{"compound": "rock-salt MgO", "system": "Hg_Mg, most stable configuration of each charge state", "method": "HSE06", "remark": "the supercell may bias an open shell's anisotropy; not checked against measurements", "change in formation energy at a hydrostatic volume change of -1.5% (charge +1, Fermi level at the valence band top) [meV]": 171, "change in formation energy at a hydrostatic volume change of +1.5% (charge +1, Fermi level at the valence band top) [meV]": -164, "change in formation energy at -2% biaxial strain in the (001) plane in the most favourable orientation (charge +1, Fermi level at the valence band top) [meV]": 231, "change in formation energy at +2% biaxial strain in the (001) plane in the most favourable orientation (charge +1, Fermi level at the valence band top) [meV]": -330, "change in formation energy at -1% strain under uniaxial stress along [110] in the most favourable orientation (charge +1, Fermi level at the valence band top) [meV]": 71, "change in formation energy at +1% strain under uniaxial stress along [110] in the most favourable orientation (charge +1, Fermi level at the valence band top) [meV]": -45}
{"compound": "near-surface outward diffusion of atomic N in the Si-terminated IrSi(011) slab", "system": "axes b < a < c, 1.3 N atoms/nm², from its most stable site 2.15 to 4.3 Å deep to that up to 2.15 Å deep", "method": "BEEF-vdW + harmonic transition-state theory on rescaled rev-vdW-DF2 geometries and vibrations", "remark": "not checked against measurements; a whole plane shifted sideways, so it may depend on the slab's size", "log10 of the rate constant in s⁻¹ (200 °C)": 0.1, "log10 of the rate constant in s⁻¹ (300 °C)": 2.3, "log10 of the rate constant in s⁻¹ (400 °C)": 3.9}